Computed values

Q: What does transition-state theory on HSE06-D3(BJ)//r2SCAN+rVV10 with a CCSD(T) cluster correction give for the etch step (*O)3SiCl + H2O(g) → (*O)2SiCl(OH) + *OH (H2O breaking the Si-O back bond) on α-cristobalite SiO2(101) with 4.9 single silanols per nm² (1.63 nm² cell) (remark: r2SCAN+rVV10 missed its lab check on barriers; a higher saddle may lie on the way)?
A: The log10 of the rate of passage through the TS in s⁻¹ per free site from the gas-phase reactant at 1 Torr and 25 °C is -20.1, the log10 of the rate of passage through the TS in s⁻¹ per free site from the gas-phase reactant at 1 Torr and 250 °C is -10.6, the log10 of the rate of passage through the TS in s⁻¹ per free site from the gas-phase reactant at 1 Torr and 600 °C is -5.5, the common logarithm of the rate coefficient in s⁻¹ for crossing the barrier from the adsorbed state at 25 °C is -19.1, the common logarithm of the rate coefficient in s⁻¹ for crossing the barrier from the adsorbed state at 250 °C is -5.8 and the common logarithm of the rate coefficient in s⁻¹ for crossing the barrier from the adsorbed state at 600 °C is 1.3.

Q: What does transition-state theory on HSE06-D3(BJ)//r2SCAN+rVV10 give for the etch step (*Ge)(*Si)(*SiH)SiH + HCl(g) → (*Ge)(*SiH)SiHCl + *SiH (HCl breaking the Si-Si back bond; Ge in place of one of the site's Si neighbours) on dimer-reconstructed Si(100)-(2×1) surface with each dimer atom capped by one H (surface unit cell of 1.18 nm²) (remark: r2SCAN+rVV10 missed its lab check on barriers; a higher saddle may lie on the way; other bonds change too)?
A: The lg(r/s⁻¹) per free surface site at 25 °C, starting from the gas at a pressure of 1 Torr is -21.2, the lg(r/s⁻¹) per free surface site at 250 °C, starting from the gas at a pressure of 1 Torr is -10.7, the lg(r/s⁻¹) per free surface site at 600 °C, starting from the gas at a pressure of 1 Torr is -5.0, the log10 of the unimolecular rate constant in s⁻¹ at 25 °C, adsorbed state to transition state is -15.4 and the log10 of the unimolecular rate constant in s⁻¹ at 250 °C, adsorbed state to transition state is -3.6.